First-principles data

## MgLa3Y2 in P4/mmm, (110) surface, 10.3 Å film
TASK results
DOS near EF (about ±0.2 eV): 1.164 states/eV per atom

## MnRuRhGe in F-43m
PBEsol+DMFT results
largest screened d-shell local moment in the paramagnetic phase: 3.662 Bohr magnetons
largest unscreened (instantaneous) d-shell local moment: 3.809 Bohr magnetons

## LiO(001) slab in Pnma, 12.3 Å thick film
r²SCAN+rVV10 results
surface energy γ: 1.19 J/m2

## In₃Ti₂SnO₆ in C2/m
MACE-MPA-0 (machine-learned potential) results
maximum zone-centre phonon frequency ω_max of the modelled cell: 479.6 1/cm
energy of mixing ΔE_mix (reference states: InSnO₂ and InTiO₂, both in space group R-3m): -31.08 meV/atom

## Hf₅AgSn₃ in P6₃/mcm, neutral Hf-on-Sn antisite defect (HfSn), 36-atom simulation cell
r2SCAN results
DOS near EF (about ±0.4 eV): 0.659 states/eV per atom

## Zr4SnSe10 in C2/m, sheet, 1 layer
rVV10 results
enthalpy of formation: -0.99 eV per atom

## CoCuAl in F-43m
PBEsol+DMFT results
largest screened d-shell local moment in the paramagnetic phase: 0.456 Bohr magnetons
largest unscreened (instantaneous) d-shell local moment: 1.480 Bohr magnetons

## LaIrAl₆ in P4/mmm, Ba substituting for La (BaLa), sublattice concentration 1/4
PBEsol results
DOS near EF (about ±0.4 eV): 0.337 states/eV per atom

## VCr₅(010) slab in Cmmm, 6.0 Å thick film
PBEsol results
surface energy γ: 3.68 J/m2

## Rb₂NaMnO₄ in P2₁/m
HSEsol results
calculated electronic band gap: 3.58 eV

## MgY₆Ru₅ in Immm
HSE06 results
remark: doubtful: it includes the strain energy of another functional's geometry
enthalpy of formation: -0.40 eV per atom

## PdIn in Pm-3m, Sn substituting for Pd (SnPd), sublattice concentration 1/16
LDA results
DOS near EF (about ±0.4 eV): 0.333 states/eV per atom